DFT results

| Crystal | Case | Functional | Remark | Shortest As-Co distance from the solute [Å] | Shortest As-Ta distance from the solute [Å] | Shortest As-Si distance from the solute [Å] | Bader charge of the As solute [e] | Voronoi volume of the As solute [Å³] |
|---|---|---|---|---|---|---|---|---|
| As-for-Si substitution at the Si-terminated CoSi2(111)/Ta-terminated TaN(0001) (WC-type) CSL interface | most stable site, one solute atom per 0.86 nm², matched at 7:12 surface cells, rotated by 10.9°, TaN strained by -2.2% and -2.2% | DFT (r2SCAN) | an idealized interface, with no sites tried inside the TaN | 2.26 | 2.54 | 2.69 | -0.67 | 14.5 |